First-principles data

SrIrNi [Imma, orthorhombic] / r2SCAN / E_form: -0.18 eV per atom
Ga₂SeTe₂ [Cc, monoclinic], (010) plane strained biaxially by -0.5% / PBEsol (remark: without LO-TO splitting) / highest Γ-point phonon frequency: 267 1/cm
ZrPtZn [P6̄2m, hexagonal] / HSE06 / E_form: -0.94 eV per atom
Mn₂FePb [F4̄3m, cubic] / PBEsol (remark: not the ground state) / lowest ω_opt(Γ) (< 0 if imaginary): 153.2 1/cm